DFT results

Task: estimate the PET-OMat-S (machine-learned potential) result for orthorhombic Sc3NiCu2 (space group Cmmm).
Answer: bulk modulus B 93 GPa

Q: What does DFT (PBEsol) give for trigonal LiLuTe2 (space group P3m1)?
A: The bulk modulus B is 32 GPa.